Computed values

HSE06 on r²SCAN+rVV10 geometries predicts that brookite-type TiO₂ in which hafnium replaces 1 of the titanium atoms in 16 formula units (fully optimized at 0 GPa) (remark: the same calculation in r2SCAN+rVV10 missed its lab check; these methods wrongly put other TiO2 phases below rutile; the brookite cell's phonons weren't tested) has a relative energy (rutile = 0) of -44.6 meV per formula unit.

ωB97M(2)//PBE0-D3(BJ) predicts that the gas-phase reaction B(NMe2)2(OiPr) → B(NMe2)(OiPr) + NMe2 (remark: not checked against measurements) has a bond dissociation enthalpy at 298 K of 457.2 kJ mol⁻¹.